First-principles data

We ran DFT-PBEsol on Sn<sub>8</sub>Ge<sub>4</sub>PbSi<sub>3</sub> (space group P3m1) and found that its E<sub>f</sub> is 0.2 eV/atom.